Simulation summary

Cu$_2$GeSeTe$_2$ (space group Cmc2$_1$) / PET-OMat-S (machine-learned potential) / Hill shear modulus 17.52 GPa / Young's modulus (Voigt–Reuss–Hill average) 47.21 GPa / max. Γ phonon freq. (computed cell) 212.0 1/cm / Poisson's ratio (Hill) 0.347 / isotropic aggregate V$_P$ 3.616 km s⁻¹ / transverse wave speed c$_T$ in a polycrystalline solid 1.749 km s⁻¹
Bi3S3Te2 (space group I4/mmm) / rVV10 / mean atomic volume 28.3 Å³ per atom